Calculated properties

| formula | symmetry | case | theory | result |
|---|---|---|---|---|
| InGaO3 | R3c | carriers: electrons | full matrix elements in PBEsol, on HSE06's bands | electron mobility from full matrix elements 370 cm²/(V s) |
| TmOsH5 | Cmcm | - | full matrix elements in PBEsol, on HSE06's bands | electron mobility from full matrix elements 30 cm²/(V s) |
| HgZn2BeSe4 | I-4 | carriers: electrons | full matrix elements in PBEsol, on HSE06's bands | electron mobility from full matrix elements 620 cm²/(V s) |
| BaSn2Te3 | P-3m1 | carriers: both | full matrix elements in PBEsol, on HSE06's bands | electron mobility from full matrix elements 220 cm²/(V s); hole mobility from full matrix elements 210 cm²/(V s) |
| Rb2Sn2S3 | I213 | - | full matrix elements in PBEsol, on HSE06's bands | electron mobility from full matrix elements 40 cm²/(V s); hole mobility from full matrix elements 68 cm²/(V s) |
| RbPrCdS3 | P63mc | carriers: electrons | full matrix elements in PBEsol, on HSE06's bands | electron mobility from full matrix elements 99 cm²/(V s) |
| WSe2 (tungsten diselenide) | P63/mmc | - | full matrix elements in PBEsol, on HSE06's bands | electron mobility from full matrix elements 360 cm²/(V s) |
| CsPrS2 | R-3m | - | full matrix elements in PBEsol, on HSE06's bands | electron mobility from full matrix elements 45 cm²/(V s); hole mobility from full matrix elements 11 cm²/(V s) |
| CdInAlTe4 | I-4 | - | full matrix elements in PBEsol, on HSE06's bands | electron mobility from full matrix elements 120 cm²/(V s) |
| zinc-blende GeSi | - | - | full matrix elements in PBEsol, on HSE06's bands | electron mobility from full matrix elements 870 cm²/(V s); hole mobility from full matrix elements 1400 cm²/(V s) |
| InSiSe3 | R-3 | carriers: electrons | full matrix elements in PBEsol, on HSE06's bands | electron mobility from full matrix elements 530 cm²/(V s) |
| SrCaO2 | P4/mmm | - | full matrix elements in PBEsol, on HSE06's bands | electron mobility from full matrix elements 40 cm²/(V s) |